Calculated properties

1. Mo (molybdenum) in Im-3m, (100) cleavage through a layer of substitutional Pt on Mo sites, Γ_Pt = 2.52 nm⁻² (1 per 4 primitive 2D cells), cell charge q = 0, cut between atomic planes spaced by 1.58 Å, post-cleavage state with Pt on the geometry-optimized surface: r²SCAN (remark: r2SCAN probably overstates the clean faces' magnetism) Bader charge of Pt -1.13 e, shortest Pt-Mo distance 2.653 Å, height of Pt above the outermost host atom 0.01 Å
2. HN(CH3)2 adsorbed on Al-terminated γ-TiAl(110) precovered with 17.5 Al per nm², 1.37 nm² surface supercell: optB88-vdW//rev-vdW-DF2 (remark: the same calculation in rev-vdW-DF2 missed its lab check on clean surfaces) adsorption energy (negative if bound) -1.14 eV, change in adsorption energy from the clean surface (positive if weaker) 0.05 eV